diamond cubic Si in Fd-3m, palladium on a lattice site, charge -1, spin 1/2, about C1 symmetry, nucleus: Si with 4 Si at 2.34 to 2.36 Å, 3.88 Å from the atom with the most spin; HSE06 hybrid DFT (remark: not the lowest state that a search found; the ground state is unsure; rough, as it's sensitive to the k-mesh; the isotropic part lacks core polarization); principal ²⁹Si hyperfine value (smallest in size) -23.0 MHz; principal ²⁹Si hyperfine value (middle in size) -24.8 MHz; principal ²⁹Si hyperfine value (largest in size) -35.5 MHz